Calculated properties

Crystal	Space group	System	Method	Ionization potential [eV]
(001) Si surface	-	H-passivated thin film, t = 9.5 Å	HSE06@PBE	5.47
CuPt-ordered InGaSb2	R3m	(11-20) surface, 8.9 Å film	DFT (PBEsol)	4.61
BaSeS	Cc	(010) surface, 7.4 Å film	PBE0@PBE	4.81
Si2GeSn	R3m	(11-20) surface, 4.1 Å film, hydrogen-capped	DFT (PBEsol)	5.02